First-principles data

compound & case & functional & d(Zn–C) for the bond broken by the reaction [angstrom] & MBO of the Zn–C bond that breaks in the reaction & d(Al–N) for the bond broken by the reaction [angstrom] & MBO of the Al–N bond that breaks in the reaction & Zn-N bond distance (bond that forms during the reaction) [angstrom] & Mayer bond order for the zinc–nitrogen bond established in the course of the reaction \\
\hline
product complex of the gas-phase ligand exchange Zn(C2H5)2 + Al(N(CH3)2)3 → Zn(N(CH3)2)(C2H5) + Al(N(CH3)2)2(C2H5) & singlet & ωB97X-D3(BJ) & 3.74 & 0.00 & 1.94 & 0.63 & 2.05 & 0.50 \\